First-principles data

beta-silicon nitride (space group P6₃/m, no. 176), Pt_Si center, charge -1, spin 1/2, about C1 symmetry, nucleus: N with 2 Si at 1.66 to 1.67 Å and 1 Pt at 1.97 Å, 1.97 Å from the atom with the most spin; r2SCAN on HSE06 geometries (remark: in a test radical the isotropic part was over 25% off the all-electron value); ¹⁴N isotropic hyperfine coupling constant 5.52 MHz; dipolar hyperfine coupling T of ¹⁴N (A∥ = A_iso + 2T) 3.17 MHz
SiH3N(CH3)2 adsorbed on Si-terminated tetragonal MoSi2(112); r2SCAN+rVV10//rev-vdW-DF2 (remark: the same calculation in rev-vdW-DF2 missed its lab check on binding energies); harmonic-oscillator adsorption free energy at 10 Pa, 200 °C 0.02 eV; harmonic-oscillator adsorption free energy at 10 Pa, 300 °C 0.30 eV; harmonic-oscillator adsorption free energy at 10 Pa, 400 °C 0.57 eV